Computed values

NbN2 in No. 12 was studied in DFT (r2SCAN), where its formation enthalpy equals -0.91 eV per atom.
ordered Zr0.75Ti0.25B2 in No. 47 was studied in DFT (r2SCAN), where its magnetic moment per atom equals 0.00 Bohr magnetons per atom.
RhTaMoO7 in No. 9 was studied in r2SCAN+rVV10, where its magnetic moment per atom equals 0.00 Bohr magnetons per atom.
Within DFT (r2SCAN), a (112)-oriented surface of MnMoN in No. 31 is found to have a surface energy per unit area of 2.21 J m-2.
Within r2SCAN+U, SrLa2CoO6 in C2/m is found to have a calculated bandgap of 0.00 eV.
Within DFT (r2SCAN), Bi2O3 in I-43d is found to have a calculated minimum vertical gap between the valence and conduction bands of 3.15 eV. In the lab, Bi2O3 (β, tetragonal, P-421c) shows a band gap of 2.58 eV.
CoFe2In3AlO10 in No. 160 was studied in r2SCAN+U, where its calculated minimum vertical gap between the valence and conduction bands equals 1.46 eV.
Within DFT (r2SCAN), a (010)-oriented surface of LiSn2N3 in No. 36 is found to have a surface energy per unit area of 1.38 J m-2.
Within DFT (r2SCAN), Cs5KAsI3 in P21/m is found to have an average volume per atom of 53.8 A^3/atom.
Co8Pd in No. 139 was studied in DFT (r2SCAN), where its magnetic moment per atom equals 1.70 Bohr magnetons per atom.
Ta3N4 in No. 38 was studied in DFT (r2SCAN), where its decomposition energy (negative if stable) equals 44 meV per atom and its density of states at the Fermi level equals 0.18 per eV per atom.
A (010)-oriented surface of LiGaO2 in No. 33 was studied in DFT (r2SCAN), where its E_vac − E_VBM equals 6.60 eV.